We ran RPBE on rescaled r²SCAN geometries on P migration by the interstitial mechanism in TaSi2 (space group P6222) (on the way P takes a site of Si and pushes that atom out) (remark: not checked against measurements) and found that its 3D migration energy barrier E_m without zero-point correction is 0.73 eV and its E_m for 3D diffusion (incl. r2SCAN ZPE) is 0.71 eV. We ran r²SCAN+rVV10 on rescaled r²SCAN geometries on diffusion of interstitial Ar in titanium(IV) carbide (TiC) (space group Fm-3m) (host C pushed off its site and replaced by Ar in the relaxed initial state) (remark: not checked against measurements; the lowest interstitial has a host atom off its site, which may take a high barrier to reach; the small cell strains the saddle, raising its energy; a lower path may have been missed) and found that its 3D migration energy barrier E_m without zero-point correction is 5.70 eV and its E_m for 3D diffusion (incl. r2SCAN ZPE) is 5.70 eV. When diffusion of interstitial I in trinickel silicide (Ni3Si) (space group Pm-3m) (host Si pushed off its site and replaced by I in the relaxed initial state) is calculated with DFT (r2SCAN) (remark: not checked against measurements; the lowest interstitial has a host atom off its site, which may take a high barrier to reach; the whole cell distorts with the interstitial, so it may depend much on the cell's size; the small cell strains the interstitial, raising its energy; the small cell strains the saddle, raising its energy; a lower path may have been missed; reaching this path from the most stable site may cost more), the 3D migration energy barrier E_m without zero-point correction is 2.08 eV and the migration energy for three-dimensional diffusion including zero-point energy is 2.08 eV. When diffusion of interstitial F in hafnium(IV) carbide (HfC) (space group Fm-3m) (host C pushed off its site and replaced by F in the relaxed initial state) is calculated with r²SCAN+rVV10 on rescaled r²SCAN geometries (remark: not checked against measurements; reaching this path from the most stable site may cost more), the 3D migration energy barrier E_m without zero-point correction is 2.73 eV and the E_m for 3D diffusion (incl. r2SCAN ZPE) is 2.75 eV. We ran r²SCAN+rVV10 on rescaled r²SCAN geometries on diffusion of interstitial He in cobalt monosilicide (CoSi) (space group P2_13) (remark: not checked against measurements) and found that its 3D migration energy barrier E_m without zero-point correction is 0.28 eV and its E_m for 3D diffusion (incl. r2SCAN ZPE) is 0.26 eV. When diffusion of interstitial Br in platinum (Pt) (space group Fm-3m) is calculated with RPBE on rescaled r²SCAN geometries (remark: not checked against measurements; run without spin, though r2SCAN would give the crystal moments; the small cell strains the interstitial, raising its energy; the small cell strains the saddle, raising its energy), the 3D migration energy barrier E_m without zero-point correction is 0.44 eV and the E_m for 3D diffusion (incl. r2SCAN ZPE) is 0.42 eV. We ran r²SCAN+rVV10 on rescaled r²SCAN geometries on diffusion of interstitial He in titanium monoaluminide (TiAl) (space group P4/mmm) (remark: not checked against measurements; run without spin, though r2SCAN would give the crystal moments) and found that its 3D migration energy barrier E_m without zero-point correction is 0.29 eV and its E_m for 3D diffusion (incl. r2SCAN ZPE) is 0.27 eV. We ran r²SCAN+rVV10 on rescaled r²SCAN geometries on diffusion of interstitial B in vanadium(IV) carbide (VC) (space group Fm-3m) (remark: not checked against measurements; run without spin, though r2SCAN would give the crystal moments) and found that its 3D migration energy barrier E_m without zero-point correction is 2.28 eV and its E_m for 3D diffusion (incl. r2SCAN ZPE) is 2.28 eV. When diffusion of interstitial C in RuTi (space group Pm-3m) is calculated with PBEsol on rescaled r²SCAN geometries (remark: not checked against measurements), the 3D migration energy barrier E_m without zero-point correction is 1.78 eV and the E_m for 3D diffusion (incl. r2SCAN ZPE) is 1.75 eV. When diffusion of interstitial Br in tantalum(III) nitride (TaN) (space group P-6m2) (host N pushed off its site and replaced by Br in the relaxed initial state) is calculated with DFT (r2SCAN) (remark: not checked against measurements; the small cell strains the interstitial, raising its energy; the small cell strains the saddle, raising its energy; a lower path may have been missed; reaching this path from the most stable site may cost more), the 3D migration energy barrier E_m without zero-point correction is 6.02 eV and the migration energy for three-dimensional diffusion including zero-point energy is 6.00 eV. When diffusion of interstitial Br in aluminium (Al) (space group Fm-3m) is calculated with RPBE on rescaled r²SCAN geometries (remark: not checked against measurements; the small cell strains the interstitial, raising its energy; the small cell strains the saddle, raising its energy; the barrier differs much at the rougher settings that chose the path), the 3D migration energy barrier E_m without zero-point correction is 0.29 eV and the E_m for 3D diffusion (incl. r2SCAN ZPE) is 0.28 eV. When diffusion of interstitial O in zirconium boride (ZrB2) (space group P6/mmm) is calculated with RPBE on rescaled r²SCAN geometries (remark: not checked against measurements), the 3D migration energy barrier E_m without zero-point correction is 1.12 eV and the E_m for 3D diffusion (incl. r2SCAN ZPE) is 1.08 eV.